| Crystal | Case | Functional | Remark | Core-level W 4f7/2 binding energy (from the Fermi level, calibrated to one measured line) [eV] | Core-level W 4f7/2 binding-energy shift (relative to the substrate's own line) [eV] |
|---|---|---|---|---|---|
| bare W(110) surface | surface W atom (bonded to 10 W, and to O of the adsorbate; level with the adsorbate-free surface's top heavy atom; one of 2 alike) beside intact adsorbed acetone, surface coverage 0.88 nm⁻² | PBEsol ΔSCF on r2SCAN+rVV10 geometries | its lab check passed, but had no case like this | 31.35 | -0.04 |